DFT results

1. MnV2Br6 [C2/m]: HSE calculated band gap of the monolayer 3.67 eV